MACE-MPA-0+D3(BJ) (machine-learned potential) gives NaInGeS4 in I-4 an elastic stiffness constant C44 of 10.46 GPa, a ν_VRH of 0.364, a longitudinal wave velocity of the polycrystalline aggregate of 3.262 km/s, a transverse sound velocity vt of the polycrystalline aggregate of 1.508 km/s and a Debye temperature ΘD from the average sound velocity of 171.3 K.
DFT-r2SCAN gives Ni2HfSi2 in No. 139 (uniaxially strained by +0.75% along [100]) a c of 9.576 Å, a density of 8.759 g cm⁻³, an avg. NN distance rNN of 2.371 Å, a shortest Hf–X distance (X in the first shell) of 2.879 Å, a d_max from Hf to its first coordination shell of 3.049 Å and a mean ε_trans of -0.231 %.
GW (G0W0@r²SCAN) gives BiHgBaNa in No. 216 ((111) in-plane biaxial strain of +1.5%, no out-of-plane cell relaxation) a calculated lowest direct bandgap of 1.208 eV.
SevenNet-0 (machine-learned potential) predicts that K2TiFCl4 in P4/mmm (remark: without LO-TO splitting) has a highest-frequency Γ mode without LO–TO splitting of 428 1/cm.